DFT results

| crystal | space group | theory | cell volume per atom [Å³/atom] |
|---|---|---|---|
| ScAsO4 | P2/c | r2SCAN | 10.3 |